Simulation summary

formula; symmetry; functional; remark; result
ErTlSe2; R-3m; PBEsol; -; magnetic moment per atom 0.70 μB per atom
Sc2MoAl3; R-3m; AM05; -; cell volume per atom 17.7 Å³/atom
TaMo8; I4/mmm; PBEsol; -; cell volume per atom 15.6 Å³/atom
LuScS2F2; Imma; PBEsol; doubtful; static dielectric constant κ 20.8